First-principles data

formula & space group & case & method & remark & result \\
\hline
monoclinic Sn$_4$Se$_5$S$_3$ & No. 8 & 2D sheet, 1 layer thick & PBE+D3(BJ) & - & hole effective mass m$_h$* harmonically averaged over directions 0.401 m_0 \\
monoclinic Bi$_2$SeS$_2$ & No. 6 & - & LDA & - & hole effective mass m$_h$* harmonically averaged over directions 0.236 m_0 \\
monoclinic Zn$_4$S$_2$SeTe & No. 8 & - & PBE & - & hole effective mass m$_h$* harmonically averaged over directions 0.270 m_0 \\
monoclinic HfTiSi$_6$O$_{16}$ & No. 5 & - & PBEsol & doubtful & hole effective mass m$_h$* harmonically averaged over directions 1.857 m_0 \\
monoclinic HfSn$_4$S$_{10}$ & No. 12 & 2D sheet, 1 layer thick & optB88-vdW & doubtful: the k-mesh, or the interpolation on it, may be too coarse & hole effective mass m$_h$* harmonically averaged over directions 0.376 m_0 \\
orthorhombic Sn$_2$SiGeO$_8$ & No. 71 & - & PBE & - & hole effective mass m$_h$* harmonically averaged over directions 1.350 m_0 \\
NaAlAsI & Fmmm & - & PBE & - & hole effective mass m$_h$* harmonically averaged over directions 1.109 m_0 \\
monoclinic Nb$_3$SbO$_{10}$ & No. 8 & - & PBE & doubtful & hole effective mass m$_h$* harmonically averaged over directions 1.573 m_0 \\
trigonal Mg$_3$ZnCd$_2$S$_3$Se$_3$ & No. 157 & - & PBEsol & - & hole effective mass m$_h$* harmonically averaged over directions 0.345 m_0; modulus of rigidity (Hill average) 17.57 GPa; Hill Young's modulus E$_H$ 47.70 GPa; highest Γ-point phonon frequency of the simulation cell 326.0 cm-1; alloy formation enthalpy from the P3m1 parent compounds MgZnSSe and MgCdSSe -4.310 meV atom⁻¹; ν$_{VRH}$ 0.358 \\
Cu4OS & P-43m & - & PBE+U & - & hole effective mass m$_h$* harmonically averaged over directions 0.636 m_0; elastic modulus C$_{11}$ 73.28 GPa; elastic modulus C$_{12}$ 68.87 GPa; elastic modulus C$_{44}$ -0.13 GPa \\
BaSrHf₂O₆ & Cmmm, #65 & - & vdW-DF-cx & doubtful & hole effective mass m$_h$* harmonically averaged over directions 1.352 m_0 \\
orthorhombic HfZrSnGeO$_8$ & No. 47 & - & r2SCAN & - & hole effective mass m$_h$* harmonically averaged over directions 1.896 m_0 \\
monoclinic TiBr$_4$ & No. 15 & - & LDA & - & hole effective mass m$_h$* harmonically averaged over directions 0.754 m_0 \\
orthorhombic W$_2$SSe$_3$ & No. 26 & 2D sheet, 1 layer thick & optB88-vdW & - & hole effective mass m$_h$* harmonically averaged over directions 0.444 m_0 \\
GaLuO3 & Cm & - & r2SCAN & doubtful & hole effective mass m$_h$* harmonically averaged over directions 1.252 m_0 \\
CSi11 & C2 & - & GFN1-xTB (tight binding) & - & hole effective mass m$_h$* harmonically averaged over directions 0.377 m_0 \\